DFT results

Compound, Symmetry, System, Method, Remark, Result
Sn2CdBeP4, "I-4, tetragonal", -, M08-SO, -, calculated band-gap energy 3.4 eV
SnTi2, "I4/mmm, tetragonal", "+1.2% shear, axes [001] and [100]", PET-OMAD-S (machine-learned potential), without LO-TO splitting, highest-frequency Γ mode without LO–TO splitting 267 cm-1
BaAuSn, Imm2, -, MS1, doubtful: it includes the strain energy of another functional's geometry, formation enthalpy -0.8 eV atom⁻¹
Ga2Sc4Ca4O13, "I-42m, tetragonal", -, r2SCAN, -, V/N 17 Å3/atom